Relaxed structures from a DFT study of cleavage through a sheet of P on Si sites in the (111) plane of Si (Fd-3m); 7.8 P per nm² or 1 per primitive cell of the plane, neutral cell, cut between atomic planes 2.36 Å apart

They can include metastable forms, forms that only their symmetry keeps from distorting, and reference structures, such as a clean host or a free molecule. Many lattices were held, and may come from another functional. Learned potentials proposed many of the starting structures, and made any amorphous part.

A slab (1 P and 11 Si atoms, net moment 1 μB), relaxed in r2SCAN with the first 4 atoms held:
12
Lattice="3.8467 0 0 1.9233 3.3313 0 0 0 29" pbc="T T F"
Si 3.846 0.001 12.532
Si 1.922 1.111 13.317
Si 1.922 1.111 15.672
Si 3.846 2.222 16.458
Si 1.922 1.111 6.331
Si 3.846 2.222 7.021
Si 3.846 2.222 9.399
Si 3.846 0.001 10.175
Si 3.846 2.222 18.814
Si 3.846 0.001 19.59
P 3.846 0.001 21.853
Si 1.922 1.111 22.911

A slab (1 P and 11 Si atoms, net moment 1 μB), relaxed in r2SCAN with the first 4 atoms held:
12
Lattice="3.8467 0 0 1.9233 3.3313 0 0 0 29" pbc="T T F"
Si 3.845 0 12.532
Si 1.921 1.11 13.317
Si 1.921 1.11 15.672
Si 3.845 2.221 16.458
Si 1.921 1.113 6.328
Si 3.845 2.224 7.021
Si 3.845 2.223 9.398
Si 3.845 0.002 10.175
Si 3.845 2.218 18.814
Si 1.921 3.328 19.59
Si 1.921 3.325 21.929
P 1.921 1.104 22.817

A periodic cell of the crystal with a sheet of the guest (1 P and 11 Si atoms), relaxed in r2SCAN with its height free:
12
Lattice="3.8467 0 0 1.9233 3.3313 0 0 0 18.5214" pbc="T T T"
Si 1.935 1.118 1.102
Si 3.859 2.228 1.825
Si 3.859 2.228 4.182
Si 0.012 0.008 4.964
Si 0.012 0.008 7.322
Si 1.935 1.118 8.106
Si 1.935 1.118 10.462
Si 3.859 2.228 11.247
Si 3.859 2.228 13.607
Si 0.012 0.008 14.373
Si 0.012 0.008 16.713
P 1.935 1.118 17.353
